[DFT-r2SCAN] Fe3V13 [Amm2, No. 38]: mean V Bader volume = 12.0 Å^3, mean Fe Bader volume = 15.6 Å^3